Compound	Space group	Theory	Remark	Magnetic moment [μB/atom]
Pm2YSi2	P4/mbm	r²SCAN	4f moments left out; the magnetic order is undecided	0.1
Rb2SiAs2	Ibam	r²SCAN	-	0.0
Li2Tl	Cmcm	r²SCAN	-	0.0
CaGa4O7	C2/c	r²SCAN	-	0.0
WAlSi	P3212	r²SCAN	-	0.0
La8Ge5S	I-4	r²SCAN	the magnetic order is undecided	0.1
TiNb2C2	C2/c	r²SCAN	-	0.0
LiCo3Ga4	Pmmm	r²SCAN	-	0.0
HfTi4N4	C2/m	r²SCAN	-	0.0
LuGa3	Pm-3m	r²SCAN	-	0.0
Hf3S	Cmcm	r²SCAN	-	0.0
Tm6Fe2Al	Immm	r²SCAN	4f moments left out	0.3
YMnC2	Cmcm	r²SCAN	-	0.5
V12CoAl3	Pmmm	r²SCAN	the magnetic order is undecided	0.0
Zr2GeTe	R3m	r²SCAN	-	0.0
ZnGaAlO4	Imma	r²SCAN	-	0.0
W2N3	Cm	r²SCAN	-	0.0
Ba2MgO3	P-3m1	r²SCAN	-	0.0
HfMnGe	P-62m	r²SCAN	-	0.9
MgAl3	Pm-3m	r²SCAN	-	0.0
SrGa2As2O7	Pnma	r²SCAN	-	0.0
zinc-blende ZnS	F-43m	r²SCAN	-	0.0
KAuGa	P213	r²SCAN	-	0.0
Ti8ON3	C2/m	r²SCAN	-	0.0